First-principles data

GeMnPd, film with its surfaces parallel to the (10-10) planes, about 10 Å thick, with Hf for the outermost Pd by PBEsol => mean nearest-neighbour (NN) spacing 2.576 Å, vertical distance between the top and bottom atoms 9.136 Å, distance from a substituted site to the nearest host atom in the film 2.749 Å
VS2 (P-3m1), sheet, 1 layer by PBE+D3(BJ) => mean nearest-neighbour (NN) spacing 2.344 Å, vertical distance between the top and bottom atoms 2.964 Å, lattice parameter along the a axis 3.145 Å